Computed values

AlN:B (layered hexagonal, planarity enforced, 25% of cation sites, adjacent (0001) planes filled sequentially), variable-cell relaxation to zero stress, Al₃₆B₁₂N₄₈ supercell by r2SCAN (remark: not checked against measurements) -> lattice constant a 3.269 Å, lattice constant c 4.096 Å